Calculated properties

Formula	Space group	Case	Theory	Calculated energy gap [eV]
cubic MoSnO4	No. 198	-	DD-RSH-CAM	5.39
tetragonal Si5C3	No. 121	[001] axis strained by +3%, remaining dimensions unchanged	DFT (PBEsol)	0.16